Simulation summary

tetragonal NiAu3 (I4/mmm) by HSEsol (remark: doubtful) -> mean Fermi velocity 9.108 10⁵ m/s
tetragonal Sr2MgAl (P4mm) by r²SCAN-L -> mean Fermi velocity 4.052 10⁵ m/s
cubic AgCu (Pm-3m), on the lattice of PdCu by HSE12s (remark: doubtful) -> mean Fermi velocity 15.49 10⁵ m/s
orthorhombic Ag3Al (Pmm2), on the lattice of Ag3In by DFT-LDA (remark: doubtful: the cells may differ in a second way, such as a distortion that only some of them made, so their differences needn't come from the stated change) -> mean Fermi velocity 9.401 10⁵ m/s
tetragonal MgLaGa2 (P4/mmm) by optB88-vdW (remark: doubtful) -> mean Fermi velocity 5.384 10⁵ m/s
InZn2 (I4/mmm) by HSEsol (remark: doubtful) -> mean Fermi velocity 16.45 10⁵ m/s
hexagonal LaAlGe (P-6m2) by r2SCAN meta-GGA (remark: doubtful) -> mean Fermi velocity 4.458 10⁵ m/s
orthorhombic LaScNiCu (Amm2), on the lattice of LaYNiCu by DFT-LDA (remark: doubtful) -> mean Fermi velocity 2.845 10⁵ m/s
TiRhPtAl (I-4m2), on the lattice of TiCoPtAl by DFT (PBEsol) -> mean Fermi velocity 3.034 10⁵ m/s
tetragonal VAgGa2 (P4/mmm) by r2SCAN meta-GGA (remark: doubtful) -> mean Fermi velocity 4.139 10⁵ m/s
B11 TiAg by HSE06 hybrid DFT (remark: doubtful) -> mean Fermi velocity 4.334 10⁵ m/s
rhombohedral Ba2PdCu (R3m) by DFT-LDA (remark: doubtful) -> mean Fermi velocity 3.240 10⁵ m/s
WTa2Pt (P4/mmm), on the lattice of WMo2Pt by DFT-LDA (remark: doubtful) -> mean Fermi velocity 4.799 10⁵ m/s, elastic constant C11 357.1 GPa
tetragonal BaNa2Y (P4/mmm) by DFT (PBEsol) (remark: doubtful) -> mean Fermi velocity 2.296 10⁵ m/s
CrB-type ZrAl (Cmcm) by WC (remark: doubtful) -> mean Fermi velocity 3.842 10⁵ m/s
V2MoFe (Fm-3m), on the lattice of V2CrFe by WC (remark: doubtful) -> mean Fermi velocity 2.715 10⁵ m/s
hexagonal BaAgSn (P-6m2) by DFT (PBEsol) -> mean Fermi velocity 5.332 10⁵ m/s, shear modulus (Hill average) 19.49 GPa, Young's modulus (Hill average) 49.72 GPa, elastic constant C11 91.23 GPa, elastic constant C12 33.65 GPa, elastic constant C13 31.64 GPa
cubic ordered Ta0.5Nb0.5W (F-43m), on the lattice of TaW2Mo by vdW-DF (remark: doubtful) -> mean Fermi velocity 6.981 10⁵ m/s
MoAu (Pmmn), on the lattice of TaAu by r2SCAN meta-GGA (remark: doubtful) -> mean Fermi velocity 3.721 10⁵ m/s
cubic Ti2WPt (Fm-3m), on the lattice of Ti2WCu by DFT-LDA (remark: doubtful) -> mean Fermi velocity 3.852 10⁵ m/s
tetragonal Ni2AuCd (P4/mmm) by OFR2 -> mean Fermi velocity 2.737 10⁵ m/s
tetragonal AgAuIn2 (P4/mmm), at 10 GPa by HSE12 (remark: doubtful) -> mean Fermi velocity 12.11 10⁵ m/s
orthorhombic CaGe (Cmcm), +3% biaxial strain in the (001) plane by HSE06 hybrid DFT (remark: doubtful) -> mean Fermi velocity 4.088 10⁵ m/s
tetragonal TiPtNiZn (I-4m2) by MGGAC -> mean Fermi velocity 1.763 10⁵ m/s